First-principles data

Compound, Space group, Case, Functional, Remark, Result, measured
Ti2Mo3, R-3m, -, r2SCAN, -, density 8.100 g/cm³; mean distance to the nearest neighbour 2.675 Å; lattice constant a 4.431 Å; lattice constant c 13.88 Å; mean distance from the Ti site to its 14 nearest neighbours 2.915 Å, -
cubic W2TiTa, Fm-3m, -, HSE06, -, calculated band gap 0.00 eV, -
orthorhombic tungsten disilicide, Pnma, +1.6% (001) biaxial strain, LDA, -, calculated band gap 0.00 eV, "WSi2 (hexagonal, P6222): band gap 0.4 eV (film, resistivity vs temperature)"
tetragonal Sn4CdSe5, I4/mmm, -, HSE06, doubtful, calculated smallest direct gap 0.610 eV, -
monoclinic gold monosulfide, P2_1/c, -, vdW-DF3-opt2, -, shear modulus (Hill average) 18.92 GPa; Young's modulus (Hill average) 50.51 GPa; Poisson's ratio (Hill average) 0.335; longitudinal speed of sound in a polycrystal 2.859 km/s; transverse speed of sound in a polycrystal 1.423 km/s, -
trigonal Sn3Ni2Co, P-3m1, -, AM05, -, volume 15.2 Å³/atom, -
tetragonal Hf2PbSrO6, P4/mmm, -, SevenNet-0 (machine-learned potential), -, volume 14.3 Å³/atom, -
tetragonal CuPt4Ba2Ge3, P-4m2, -, PET-MAD-S 1.6 (machine-learned potential), -, elastic constant C44 40.46 GPa; Poisson's ratio (Hill average) 0.362; longitudinal speed of sound in a polycrystal 3.542 km/s; transverse speed of sound in a polycrystal 1.647 km/s; elastic Debye temperature 201.9 K, -